PBE predicts that GaCo4Mn2Ge [R-3m] has a magnetization M of 1.1 μ_B/atom.
PBEsol gives Cu2NiCo [P3m1] (-1.6% (0001) biaxial strain) a magnetization M of 0.4 μ_B/atom.
LDA gives CdI2-type CoBr2 a magnetization M of 0.9 μ_B/atom.
revTPSS predicts that Co5Ru3 [Pmm2] has a magnetization M of 0.9 μ_B/atom.
PBEsol gives CoCdO2 [Pmc2_1] (alternating spin-up and spin-down (100) planes) a magnetization M of 0.0 μ_B/atom.
r²SCAN gives HgNdMgNa [F-43m] (uniaxial strain ε = +1% along [001]) (remark: not the ground state) a magnetization M of 1.1 μ_B/atom.
PBE+U gives Ir2CoPtO6 [P2/m] a magnetization M of 0.0 μ_B/atom.
PBEsol predicts that Ni2Pd3PtFe2 [Amm2] (uniaxial strain ε = +3.6% along [010]) has a magnetization M of 1.1 μ_B/atom.
PBE predicts that B2 AlNi [Pm-3m] (in the unit cell of NiGa) has a magnetization M of 0.0 μ_B/atom.
PBE predicts that Cs2MnSnTe4 [Fddd] (+3.6% uniaxial strain along [010]) has a magnetization M of 0.6 μ_B/atom.
PBE+rVV10L gives V2CuO6 [P-1] (+1.5% (010) biaxial strain) a magnetization M of 0.1 μ_B/atom.
PBEsol predicts that NiPt [P4/nmm] has a magnetization M of 0.5 μ_B/atom. Experiment gives NiPt (disordered, Fm-3m) a saturation moment per atom of 0.25 μB (disordered, vibrating sample magnetometer).
PBE predicts that Al2NiCo [P4/mmm] (-3.6% (110) biaxial strain) has a magnetization M of 0.0 μ_B/atom.
WC predicts that FeTa2Hf [P4/mmm] has a magnetization M of 0.1 μ_B/atom.
PW91 predicts that Ba2La2MnO6 [I4/mmm] has a magnetization M of 0.4 μ_B/atom.
PBEsol predicts that C14 Laves phase Fe2Nb [P6_3/mmc] (-3% (0001) biaxial strain) (remark: doubtful) has a magnetization M of 0.2 μ_B/atom.